Calculated properties

HSE06 on r2SCAN geometries predicts that a Ga atom (with a share of the trapped electrons; neighbours O at 1.88, 1.90, 2.05 and 2.16 Å; nearest metal Zn at 2.91 Å; 1.86 Å from the defect) at an O vacancy (charge 0; the missing O was bonded to 1 In, 1 Ga and 1 Zn; nearest metals Zn at 1.6 Å, Ga at 1.9 Å, In at 1.9 Å, Ga at 2.6 Å and Ga at 3.0 Å) in amorphous form of InGaZnO4 (remark: such values missed their lab check; a learned potential made the glass) has a quadrupole coupling C_Q of ⁷¹Ga of -17.1 MHz and a field-gradient asymmetry η of 0.10.
HSE06 on r2SCAN geometries gives a Ga atom (bonded to 4 O; to 5 O without the defect; 2.49 Å from the defect) at an O vacancy (charge 0; the missing O was bonded to 1 In and 2 Ga; nearest metals In at 1.7 Å, Ga at 1.8 Å, Ga at 2.5 Å, Ga at 3.3 Å and In at 3.4 Å) in amorphous In-Ga oxide (In:Ga = 2:1) (remark: such values missed their lab check; a learned potential made the glass; includes a lasting rearrangement of the glass) a quadrupole coupling C_Q of ⁷¹Ga of 22.1 MHz.